Simulation summary

formula  theory  remark  energy required to break the bond at T = 0 K [eV]
unimolecular gas-phase decomposition of ScH2(NH2) to ScH2 + NH2  ωB97M-V//ωB97X-D3(BJ)  not checked against measurements  4.35